DFT results

CoH₆MgSn₂ in No. 38; DFT (r2SCAN); density of electronic states g(E) within roughly 0.2 eV on either side of the Fermi level: 0.222 states/eV per atom
SiGe in P63/mmc; rev-vdW-DF2; density of electronic states g(E) within roughly 0.2 eV on either side of the Fermi level: 0.344 states/eV per atom
YNb3C3 in P-6m2, -1.5% biaxial strain in the (0001) plane; WC; density of electronic states g(E) within roughly 0.2 eV on either side of the Fermi level: 0.612 states/eV per atom
Si₄TiW in No. 38; WC; density of electronic states g(E) within roughly 0.2 eV on either side of the Fermi level: 0.565 states/eV per atom
Pb₃Sr in No. 221; DFT (r2SCAN) (remark: doubtful); density of electronic states g(E) within roughly 0.2 eV on either side of the Fermi level: 0.467 states/eV per atom; mean Fermi velocity ⟨vF⟩: 4.693 10⁵ m/s
S (sulfur) in No. 221; AM05; density of electronic states g(E) within roughly 0.2 eV on either side of the Fermi level: 0.440 states/eV per atom
beta-strontium disilicide, under biaxial strain of -1.5% in the (110) plane; RPBE; density of electronic states g(E) within roughly 0.2 eV on either side of the Fermi level: 0.317 states/eV per atom; strain-induced change in total energy: 4.061 meV/atom; direction-averaged in-plane stress σip (positive for tension): -1.937 GPa
Ni₃Pd₂PtSi₃ in No. 38, under biaxial strain of +0.8% in the (010) plane; DFT-PBE; density of electronic states g(E) within roughly 0.2 eV on either side of the Fermi level: 0.257 states/eV per atom; strain-induced change in total energy: 1.043 meV/atom; direction-averaged in-plane stress σip (positive for tension): 1.620 GPa
H₂InScTe₂ in No. 25, at the lattice parameters of ScGaTe₂H₂; DFT-PBEsol (remark: doubtful: the k-mesh, or the interpolation on it, may be too coarse); density of electronic states g(E) within roughly 0.2 eV on either side of the Fermi level: 0.203 states/eV per atom
WReSe3Te in P3m1, at 6 GPa; vdW-DF; density of electronic states g(E) within roughly 0.2 eV on either side of the Fermi level: 0.566 states/eV per atom
TiSi in Cmmm; DFT-PBE; density of electronic states g(E) within roughly 0.2 eV on either side of the Fermi level: 0.568 states/eV per atom
AgClPSb in No. 38, at 4.5 GPa; r2SCAN+rVV10; density of electronic states g(E) within roughly 0.2 eV on either side of the Fermi level: 0.180 states/eV per atom
Co6PtMn in P4/mmm; DFT-PBEsol (remark: doubtful); density of electronic states g(E) within roughly 0.2 eV on either side of the Fermi level: 1.631 states/eV per atom; largest on-site spin moment: 1.687 Bohr magnetons
Ge₂OSeZr₂ in No. 99, at the lattice parameters of Zr₂Ge₂SO; DFT (r2SCAN) (remark: doubtful); density of electronic states g(E) within roughly 0.2 eV on either side of the Fermi level: 0.083 states/eV per atom
BiK₂O₆Ta in No. 123, at 4 GPa; vdW-DF-cx (remark: doubtful); density of electronic states g(E) within roughly 0.2 eV on either side of the Fermi level: 0.207 states/eV per atom
ReSSe in No. 164, under biaxial strain of -2% in the (0001) plane; PBE+D3(BJ); density of electronic states g(E) within roughly 0.2 eV on either side of the Fermi level: 0.622 states/eV per atom; direction-averaged in-plane stress σip (positive for tension): -1.909 GPa
SiC (silicon carbide) in No. 119, under biaxial strain of -1% in the (001) plane; PBE+D3(BJ)-ATM; density of electronic states g(E) within roughly 0.2 eV on either side of the Fermi level: 0.193 states/eV per atom; direction-averaged in-plane stress σip (positive for tension): -2.820 GPa
BiCl₆Cs₂Cu in No. 123; DFT-PBE (remark: doubtful); density of electronic states g(E) within roughly 0.2 eV on either side of the Fermi level: 0.202 states/eV per atom
MoNbS₆W in No. 8, under biaxial strain of +2% in the (100) plane, other dimensions fixed; optB88-vdW; density of electronic states g(E) within roughly 0.2 eV on either side of the Fermi level: 0.313 states/eV per atom; strain-induced change in total energy: 8.655 meV/atom; direction-averaged in-plane stress σip (positive for tension): 3.572 GPa
Hg₃Sb in No. 225; DFT (r2SCAN); density of electronic states g(E) within roughly 0.2 eV on either side of the Fermi level: 0.460 states/eV per atom; mean Fermi velocity ⟨vF⟩: 7.763 10⁵ m/s
L12 Au₃Pd, ε_[001] = -3%, uniaxial; TPSS (remark: doubtful); density of electronic states g(E) within roughly 0.2 eV on either side of the Fermi level: 0.310 states/eV per atom
hcp magnesium in No. 194, under biaxial strain of +3% in the (101̄0) plane; DFT (r2SCAN); density of electronic states g(E) within roughly 0.2 eV on either side of the Fermi level: 0.384 states/eV per atom; direction-averaged in-plane stress σip (positive for tension): 2.131 GPa
InKPd in No. 216; DFT-PBE; density of electronic states g(E) within roughly 0.2 eV on either side of the Fermi level: 0.531 states/eV per atom; mean Fermi velocity ⟨vF⟩: 4.929 10⁵ m/s
IrO₄Ru in No. 65, under biaxial strain of -0.75% in the (100) plane; DFT-PBEsol; density of electronic states g(E) within roughly 0.2 eV on either side of the Fermi level: 0.463 states/eV per atom; strain-induced change in total energy: 2.834 meV/atom; direction-averaged in-plane stress σip (positive for tension): -5.516 GPa